Simulation summary

We ran PBEsol on BaEuTi₂O₆ (barium europium titanium oxide) (No. 123) and found that its cell parameter a is 5.568 Å, its c is 3.918 Å, its density is 6.576 g/cm^3 and its average nearest-neighbor distance ⟨dNN⟩ is 2.124 Å.